- PbMgSSe (space group R3m): SevenNet-l3i5 (machine-learned potential) (remark: without LO-TO splitting) maximum zone-center phonon frequency (no LO-TO splitting) 218 cm-1
- cubic K2AgSbCl6, at 1 gigapascals: PET-OMat-S (machine-learned potential) cell volume per atom 29.5 Å3/atom
- Cs2HgPBr6 (space group P4/mmm): SevenNet-l3i5 (machine-learned potential) elastic constant C44 8.26 GPa, Poisson's ratio ν_H in the Hill approximation 0.299, polycrystalline longitudinal elastic wave velocity v_l 2.900 km s⁻¹, transverse elastic wave velocity in the polycrystal 1.552 km s⁻¹, Debye characteristic temperature from elastic data 158.5 K
- Hf4VSnS12, sheet: HSEsol largest on-site spin moment 1.028 Bohr magnetons
- Sc3InGa2N6 (space group C2/c): PBEsol heat of formation -1.02 eV/atom
- Zr3Sn3N8 (space group R3): PET-OMAD-S (machine-learned potential) elastic constant C11 137.3 GPa, elastic constant C12 67.67 GPa, elastic constant C13 61.93 GPa, elastic constant C33 155.8 GPa, elastic constant C44 19.89 GPa
- MnAg (space group Pm-3m): SevenNet-0 (machine-learned potential) (remark: not the ground state) bulk modulus 118 GPa
- ZrSiO4 (zirconium(IV) silicate) (space group P-4m2): HSE06@PBE calculated minimum vertical band gap 4.131 eV